Calculated properties

loss of one H atom from adsorbed CHCHCHCHCCH<sub>2</sub>C to the Ir(100) surface, leaving CHCCHCHCCH<sub>2</sub>C* and H* by optB88-vdW//rev-vdW-DF2 (remark: not checked against measurements) => reaction energy E<sub>rxn</sub>, non-interacting separate adsorbates -0.69 eV
3C-SiC, silver at the silicon position (Ag<sub>Si</sub>), 3C polytype, charge -1, spin 1, about C3v symmetry, nucleus: C with 3 Si at 1.81 Å and 1 Ag at 2.12 Å, 3.52 Å from the atom with the most spin by r²SCAN on HSE06 geometries => net spin within the atom's Voronoi cell 0.029 electrons
Si, gold on a lattice site paired with selenium on a lattice site (Au<sub>Si</sub>–Se<sub>Si</sub>), charge 0, spin 1/2, about Cs symmetry, nucleus: Si with 4 Si at 2.35 to 2.36 Å, 5.82 Å from the atom with the most spin, mean of 2 alike by hybrid DFT (HSE06) (remark: sensitive to the k-mesh) => net spin within the atom's Voronoi cell 0.014 electrons, atomic s spin population ρ<sub>s</sub> (PAW sphere) 0.001 electrons, site-projected net spin of p character (PAW sphere) 0.005 electrons
zinc-blende SiGe, zinc at the silicon position (Zn<sub>Si</sub>), ordered compound, not a random alloy, M<sub>tot</sub>(q = 0) = 2 μB, M<sub>tot</sub>(q = -1) = 1 μB by hybrid DFT (HSE06) (remark: the spin is unsure; depends on the cell's size; from an extrapolated curve; such barriers missed their lab check, and real ones can be far lower) => classical thermal barrier for hole capture from the 1D configuration-coordinate model, starting charge state -1 0.14 eV
hydroxylated α-Al<sub>2</sub>O<sub>3</sub>(0001) surface with 5.1 nm⁻² terminal and 5.1 nm⁻² bridging OH, reaction O-H* + GaMe3 → O-GaMe2* + CH4 (first ligand exchange), 1.37 nm² supercell by RPBE//r²SCAN+rVV10 (remark: r2SCAN+rVV10 missed its lab check on barriers) => activation energy from the adsorbed state 0.83 eV, E<sub>TS</sub> relative to the separated reactants 1.04 eV, activation barrier for the reverse reaction, starting from the adsorbed products 2.13 eV
regular Si-O bond near the interface of HfO2/nitrided SiO2 on Si(001), 1.4 Å into the amorphous SiO2 from interface 2, the first interface of SiO2 with HfO2, total charge 0, reaction: among the atoms of Si-O + a free H atom, a step that breaks Hf-O and Hf-O and forms Hf-O, Hf-O, Hf-O and O-H by HISS + transition-state theory with a kT/h prefactor (remark: one path at one site in one model; a more direct path may be much lower; the path may cross electronic states; may include a change elsewhere in the stack; not checked against measurements) => log10 k<sub>f</sub> (k<sub>f</sub> in s⁻¹, ZPE-corrected) at 125 °C -4.3, log10 k<sub>f</sub> (k<sub>f</sub> in s⁻¹, ZPE-corrected) at 400 °C 3.0
amorphous In-Ga-Zn-O (In:Ga:Zn = 1:3:6), Ga atom (bonded to 4 O at 1.82 to 1.90 Å), defect-free quenched configuration #6 by LAK on r²SCAN geometries (remark: such values missed their lab check; a learned potential made the glass; the sign means little, as η is near 1) => ⁷¹Ga quadrupolar coupling constant C_Q -10.7 MHz
CH3 adsorbed on Si-terminated MnP-type RhSi(011) (axes b < a < c) precovered with 8.8 CH3 per nm², 1.58 nm² cell by rev-vdW-DF2 (remark: this method missed its lab check on clean surfaces; the layer rearranges into a lower form than its reference; the search may have missed a lower arrangement of the layer) => adsorption energy, with more negative values meaning stronger binding -1.41 eV, adsorption energy relative to that on the clean surface (positive = destabilized) 1.23 eV
SnO<sub>2</sub> glass, reaction Sn-O + CH3OH → Sn-OCH3 + H-O of one molecule with one Sn-O bond, in the product structure for one 1.92 Å bond of the attacked SnO6 unit, selected for low transition-state energy, the leaving O bridging 2 Sn at an angle of 140° by r²SCAN+rVV10 (remark: a learned potential made the glass; other bonds change too; the attacked bond doesn't fully break) => net charge on the attacked Sn by Bader partitioning 2.57 e, Bader effective charge of the departing O atom -1.30 e, Bader charge of the oxygen from the molecule -1.19 e, Bader charge of the transferred hydrogen 0.66 e
amorphous Ga-Zn mixed oxide with a molar Ga-to-Zn ratio of 1:1, O atom (bonded to 2 Ga and 1 Zn at 1.83 to 2.01 Å), defect-free quenched configuration #6 by LAK on r²SCAN geometries (remark: such values missed their lab check; a learned potential made the glass; the sign means little, as η is near 1) => oxygen-17 quadrupolar coupling C_Q 4.40 MHz
RhCp(cod)/O<sub>3</sub> thermal ALD process for Rh on Rh(100), doses: 10 Pa for 2 s then 100 Pa for 10 s, with 5 s purges, cod: 1,5-cyclooctadiene by a mean-field microkinetic model on rev-vdW-DF2 (worse than guessing on published processes) (remark: this model missed its lab check; the model has no sink for the precursor's carbon, so any that stays limits growth; saturation is unsure, as dense layers rebuild the surface; no growth of Rh, with solid RhO2 favoured; that may be false, as this functional puts deposition too far uphill) => net Rh growth per cycle at 100 °C 0.00 atoms/nm²
bimolecular gas-phase exchange TaH<sub>2</sub>Br<sub>3</sub> + BH<sub>3</sub> → TaH<sub>3</sub>Br<sub>2</sub> + BH<sub>2</sub>Br by collision-limit rate theory on r²SCAN-D4//ωB97X-D3(BJ) (remark: not checked against measurements; no saddle was found, and the real rate may be far lower; the pair may be trapped as a complex) => upper-bound log₁₀[k<sub>∞</sub>(100 °C)/(cm³ molec⁻¹ s⁻¹)] -18.0, upper-bound log₁₀[k<sub>∞</sub>(200 °C)/(cm³ molec⁻¹ s⁻¹)] -15.8, upper-bound log₁₀[k<sub>∞</sub>(300 °C)/(cm³ molec⁻¹ s⁻¹)] -14.4, upper-bound log₁₀[k<sub>∞</sub>(400 °C)/(cm³ molec⁻¹ s⁻¹)] -13.3
cubic BAs, missing arsenic atom paired with hydrogen in an interstitial position (v<sub>As</sub>–H<sub>i</sub>), charge +1, C3v symmetry, atom: the defect's H, with 1 B as neighbours by DFT (r2SCAN) => Einstein frequency along the stiffest axis (all other atoms fixed) 2371 cm-1, Einstein wavenumber along the intermediate principal axis (all other atoms fixed) 816 cm-1, Einstein wavenumber along the softest principal axis (all other atoms fixed) 816 cm-1
o-HfO<sub>2</sub> (Pca2<sub>1</sub>), magnesium at the hafnium position paired with scandium at the hafnium position (Mg<sub>Hf</sub>–Sc<sub>Hf</sub>), charge 0, spin 1/2, about C1 symmetry, nucleus: O with 2 Hf at 2.12 to 2.16 Å and 1 Mg at 2.43 Å, with the most spin by hybrid DFT (HSE06) (remark: a lower, rearranged state exists; the electron may be partly the host's own) => isotropic ¹⁷O hyperfine constant A<sub>iso</sub> -44.9 MHz, anisotropic part b of the ¹⁷O hyperfine interaction (A∥ = a<sub>iso</sub> + 2b) -121 MHz, C<sub>Q</sub>(¹⁷O) -13.9 MHz, EFG asymmetry (V<sub>xx</sub> − V<sub>yy</sub>)/V<sub>zz</sub> 0.16, net spin within the atom's Voronoi cell 0.802 electrons, atomic s spin population ρ<sub>s</sub> (PAW sphere) 0.011 electrons
an Al vacancy near the interface of pseudomorphic Al0.5Ga0.5N on GaN(0001), 4.1 Å into the Al0.5Ga0.5N from interface 1, the Ga face, (0001), of GaN against Al0.5Ga0.5N, at a site bonded to 4 N by hybrid DFT (HSE06) (remark: one site in one model) => net spin magnetic moment in charge state -2 1 μ_B, d<sub>min</sub>(N–N) across the vacancy, q = -2 3.52 angstrom, peak single-atom spin from Hirshfeld population analysis, on N, in the -2 charge state 0.74 μ_B
reaction Al(N(CH3)2)3* → Al(N(CH3)2)2* + N(CH3)2* on Al-terminated RuAl(100) precovered with 1.9 (EtCp) per nm², surface cell area 1.61 nm² by rev-vdW-DF2 (remark: the layer has a lower arrangement that the search missed; the layer rearranges into a higher form than its reference, and a lower one may exist; the search may have missed a lower arrangement of the layer) => stretched Al-N bond length in the TS geometry (bond breaking) 3.20 angstrom, absolute value of the transition-state imaginary frequency, frozen slab 124 cm-1, net adsorbate charge at the transition state from Bader analysis -0.49 e, zero-point vibrational energy correction to the forward reaction barrier -0.04 eV
bilayer of SnSSe (S-Sn-Se from the bottom) on GaSe sliding from AbbA BaC to AbbA CbA stacking, stacking listed bottom to top, anions in uppercase, layers strained to a common in-plane lattice constant by r²SCAN+rVV10 (remark: not checked against measurements) => interlayer binding energy (in AbbA CbA stacking) 15.33 meV/Å², sliding barrier out of AbbA CbA stacking 17.40 meV per unit cell, sliding barrier per area (out of AbbA CbA stacking) 1.433 meV/Å², sliding barrier relative to AbbA BaC stacking 15.33 meV per unit cell
bixbyite Y<sub>2</sub>O<sub>3</sub>, fluorine at the oxygen position paired with zirconium at the yttrium position (F<sub>O</sub>–Zr<sub>Y</sub>), charge +1, spin 1/2, on the Y site with 6 O at a mean 2.28 Å, about C1 symmetry, nucleus: Zr with 5 O at 2.06 to 2.25 Å, part of the defect and with the most spin by r²SCAN on HSE06 geometries (remark: hardly checked against measurements for such a metal; much of the isotropic part may be the PAW potential's error; the isotropic part is numerically unsure by about 3 MHz; the orbital term is left out, and may be large; the isotropic part lacks core polarization; in a test radical the isotropic part was over 25% off the all-electron value) => ⁹¹Zr isotropic hyperfine coupling constant -189 MHz
gaseous P(vinyl), name: vinylphosphorus by binary-encounter-Bethe (BEB) theory on G0W0 levels//ωB97X-D3(BJ) (remark: not checked against measurements) => electron impact energy at maximum σ<sub>ion</sub> 64 eV
one Zn atom on free-standing monolayer 1H-MoS<sub>2</sub> with O substituting both S atoms of one column, as-landed position, N<sub>sheet</sub> = 81 with PBC by r²SCAN+rVV10 => E<sub>HOMO</sub> − E<sub>vac</sub> (atom side) -5.63 eV, energy of the lowest unoccupied state referenced to the atom-side vacuum level -4.54 eV
a shorted capacitor of polar (Pca21) HfO2 (001) between W(110) electrodes, 8 cation planes thick, bcc W strained to fit the film, abrupt single-domain model, polarization counted from cubic fluorite, with 1/2 H added for each outermost cation at its top interface, polarized toward the top interface, at the interface that the polarization points toward by r²SCAN+rVV10 (remark: not checked against measurements) => density of atomic contacts across the interface between film-side H and electrode-side W 5.1 per nm², shortest H(film)–W(electrode) distance 1.77 angstrom, mean interfacial bond length between film H and electrode W 1.85 angstrom, density of atomic contacts across the interface between film-side O and electrode-side W 8.9 per nm², shortest O(film)–W(electrode) distance 2.05 angstrom, mean interfacial bond length between film O and electrode W 2.13 angstrom
WF<sub>6</sub> on unpassivated GaSb(110), molecular adsorption, coverage 0.63 nm⁻² by RPBE-D3//r²SCAN+rVV10 (remark: the same calculation in r2SCAN+rVV10 missed its lab check; the gap nearly closes, so it's sensitive to the cell and method) => E<sub>ad</sub> (negative values indicate attraction to the surface) -0.43 eV
orthorhombic Sb<sub>2</sub>Se<sub>3</sub> (Pnma), rhodium at the antimony position (Rh<sub>Sb</sub>), 4c site, 5-fold coordinated by selenium, average site–Se distance 2.84 Å by r²SCAN+rVV10 (remark: this charge state isn't settled) => rhodium Bader net charge at a total defect charge of +2 0.39 e, rhodium Bader net charge at a total defect charge of 0 0.36 e, rhodium Bader net charge at a total defect charge of -4 -0.18 e
Hf(NH<sub>3</sub>)Cl on the Hf/N-terminated (100) surface of HfN by optB88-vdW//rev-vdW-DF2 (remark: the same calculation in rev-vdW-DF2 missed its lab check) => formation energy taking Hf(s), HCl(g), NH<sub>3</sub>(g) and H<sub>2</sub>(g) as the reference states -2.14 eV